{"compound": "H-passivated Ge(100)-2×1 surface made up of H–Ge–Ge–H dimers", "system": "band of the symmetric C-H stretch of CH3 bonded to N (6 modes per cell) at the reacting site after the step Ge-H* + Hf(NMe2)4 → Ge-Hf(NMe2)3* + HNMe2, 1.3 nm² cell", "method": "PBEsol", "remark": "the product may have lower forms", "bond length averaged over the stretching bonds [Å]": 1.112}
{"compound": "(110)-oriented silicon with hydrogen surface termination outside the reaction site", "system": "band of the Si-H stretch of SiH bonded to three Si (3 modes per cell) at the reacting site before the step SiH2Cl* → SiH* + HCl(g) (at two bonded surface atoms (Si-SiH2Cl and Si-H)), 1.3 nm² cell", "method": "PBEsol", "bond length averaged over the stretching bonds [Å]": 1.509}
{"compound": "amorphous SiO2 with 4.1 OH per nm²", "system": "band of the O-H stretch of hydrogen-bonded OH bonded to Si (the lower in wavenumber of 2 such; one mode per cell) at the reacting site before the step O-H* + Hf(NEtMe)4 → O-Hf(NEtMe)3* + HNEtMe, 1.5 nm² cell", "method": "PBEsol", "remark": "one small patch, and a learned potential made the glass", "bond length averaged over the stretching bonds [Å]": 1.000}
{"compound": "β-Si3N4(0001) surface terminated with 6.0 NH2 and 6.0 NH per nm²", "system": "band of the symmetric N-H stretch of NH2 bonded to Si (one mode per cell) at the reacting site before the step N-MoF5* + NH3 → N-MoF4(NH2)* + HF (earlier: MoF6 binds at N-H and loses F as HF; one surface proton had also moved), 1.5 nm² cell", "method": "r2SCAN+rVV10", "bond length averaged over the stretching bonds [Å]": 1.012, "k∥ (Cartesian, interatomic, along the bond) [eV/Å²]": 41.8}